Simulation summary

Task: estimate the band alignment (HSE06, as a correction to r²SCAN+U+rVV10) result for the (121) surface of InCrO3 (Pnma).
Answer: barrier for electrons from GaAs by HSE06 at the most stable face -0.15 eV, barrier for holes from GaAs by HSE06 at the most stable face 1.81 eV and limiting barrier from GaAs by HSE06 -0.15 eV